bare Cu(111), O atom (bonded to H and O) of intact adsorbed H2O2, coverage 1.14 per nm² by PBEsol ΔSCF on r2SCAN+rVV10 geometries (remark: at best metastable, as a reacted form is lower) → O 1s XPS peak position on a Fermi-referenced binding-energy scale calibrated with one measured line 531.97 eV
clean (0001) face of Al$_2$O$_3$ in the alpha phase, surface O atom (bonded to 2 Al, and to Mo of the adsorbate; 0.4 Å above the adsorbate-free surface's top heavy atom) beside reacted MoF6 (split into F4Mo (on Al and O) and 2 × F (on Al)), at a coverage of 0.73/nm² by r2SCAN ΔSCF on r2SCAN+rVV10 geometries (remark: its lab check passed, but had no case like this; other products may be lower; less sure, as electrons probably drifted into a level that the hole pulls down) → E$_B$(O 1s) (adsorbate-free surface E$_{vac}$ = 0, calibrated to one experimental line) 537.05 eV, E$_B$(O 1s) − E$_B$(substrate O 1s) 1.71 eV, O 1s XPS shift due to final-state effects, measured from the substrate's own peak -0.99 eV
Si(100)-(2×1) with the dangling bond of every dimer atom saturated by one H, O atom (in C3H9HfO3; bonded to C and Hf; one of 3 alike) of the adsorbed product of the step Si-H* + Hf(OMe)4 → Si-Hf(OMe)3* + MeOH, at a coverage of 0.85/nm² by HSE06 ΔSCF on r2SCAN+rVV10 geometries (remark: its lab check passed, but had no case like this; the product may have lower forms) → E$_B$(O 1s) (adsorbate-free surface E$_{vac}$ = 0, calibrated to one experimental line) 536.65 eV
hydroxylated monoclinic ZrO$_2$($\bar{1}$11) surface (4.5 bridging OH/nm²), surface O atom (bonded to 3 Zr, and to Hf of the adsorbate; 1.2 Å below the adsorbate-free surface's top heavy atom) beside the adsorbed product of the step O-HfCl3* + H2O → O-HfCl2(OH)* + HCl (earlier: HfCl4 binds at O-H and loses Cl as HCl), at a coverage of 0.75/nm² by r2SCAN ΔSCF on r2SCAN+rVV10 geometries (remark: its lab check passed, but had no case like this; the product may have lower forms) → E$_B$(O 1s) (adsorbate-free surface E$_{vac}$ = 0, calibrated to one experimental line) 534.48 eV, E$_B$(O 1s) − E$_B$(substrate O 1s) -0.18 eV, initial-state term of ΔE$_B$(O 1s) relative to the substrate line -0.24 eV, O 1s XPS shift due to final-state effects, measured from the substrate's own peak 0.06 eV
($\bar{1}$11)-oriented monoclinic HfO$_2$ after surface hydroxylation (2.3 × 10¹⁴ terminal and 2.3 × 10¹⁴ bridging OH groups/cm²), surface O atom (bonded to 3 Hf, and to Hf of the adsorbate; 1.4 Å below the adsorbate-free surface's top heavy atom) beside the adsorbed product of the step O-H* + O-Hf(NEt2)3* → (O)2Hf(NEt2)2* + HNEt2 (earlier: Hf(NEt2)4 binds at O-H and loses NEt2 as HNEt2), at a coverage of 0.76/nm² by r2SCAN ΔSCF on r2SCAN+rVV10 geometries (remark: its lab check passed, but had no case like this; the product may have lower forms) → E$_B$(O 1s) (adsorbate-free surface E$_{vac}$ = 0, calibrated to one experimental line) 534.74 eV, E$_B$(O 1s) − E$_B$(substrate O 1s) -0.46 eV, initial-state term of ΔE$_B$(O 1s) relative to the substrate line -0.37 eV, O 1s XPS shift due to final-state effects, measured from the substrate's own peak -0.09 eV
a-SiO$_2$ (4.1 OH/nm²), O atom (in C2H8NOSi; bonded to H and Si; accepting an H bond from O, donating an H bond to O) of the adsorbed product of the step O-SiH(NMe2)2* + H2O → O-SiH(NMe2)(OH)* + HNMe2 (earlier: SiH(NMe2)3 binds at O-H and loses NMe2 as HNMe2), at a coverage of 0.69/nm² by PBEsol ΔSCF on r2SCAN+rVV10 geometries (remark: its lab check passed, but had no case like this; one small patch, and a learned potential made the glass; the surface is metastable, as it has a lower form; the product may have lower forms) → E$_B$(O 1s) (adsorbate-free surface E$_{vac}$ = 0, calibrated to one experimental line) 538.03 eV, E$_B$(O 1s) − E$_B$(substrate O 1s) -0.13 eV
adsorbate-free Mo (110) facet, O atom (in Cl3MoO; bonded to Mo) of the adsorbed product of the step MoOCl4 → MoOCl3* + Cl*, at a coverage of 0.89/nm² by RPBE ΔSCF on r2SCAN+rVV10 geometries (remark: its lab check passed, but had no case like this; the product may have lower forms) → O 1s XPS peak position on a Fermi-referenced binding-energy scale calibrated with one measured line 529.58 eV
a-InGaZnO$_4$ (6.9 OH/nm²), O atom (bonded to C, and to Ga of the surface) of intact adsorbed CO2, at a coverage of 0.86/nm² by PBEsol ΔSCF on r2SCAN+rVV10 geometries (remark: its lab check passed, but had no case like this; one small patch, and a learned potential made the glass; the surface is metastable, as it has a lower form; at best metastable, as a reacted form is lower; a bond of the surface opens) → E$_B$(O 1s) (adsorbate-free surface E$_{vac}$ = 0, calibrated to one experimental line) 536.74 eV, E$_B$(O 1s) − E$_B$(substrate O 1s) 2.10 eV